hafnon (hafnium silicate), H_{i} defect, net charge +1 e by DFT-r2SCAN (remark: such values missed their lab check; the frozen core may make Si's shifts 10 to 20% too large) → ΔE_B(Si 2p) w.r.t. perfect bulk (initial-state approx., 1 atom, 2.2 Å from defect center) 0.85 eV, ΔE_B(Si 2p) w.r.t. perfect bulk (initial-state approx., 1 atom, 2.5 Å from defect center) 0.39 eV, ΔE_B(Si 2p) w.r.t. perfect bulk (initial-state approx., 1 atom, 3.3 Å from defect center) 0.29 eV